{"formula": "monoclinic ordered Cd₀.₅Zn₀.₅Al₀.₅Ga₁.₅O₄", "sg": "No. 8", "xc": "RPBE", "remark": "doubtful: it includes the strain energy of another functional's geometry", "energy relative to the composition-weighted average of CdZnGa₄O₈ and CdZnAl₄O₈ in their C2/m forms [meV atom⁻¹]": 6.379}
{"formula": "monoclinic ordered Cd₀.₅Zn₀.₅AlGaO₄", "sg": "No. 12", "xc": "DFT-PBE", "energy relative to the composition-weighted average of CdZnGa₄O₈ and CdZnAl₄O₈ in their C2/m forms [meV atom⁻¹]": 16.65}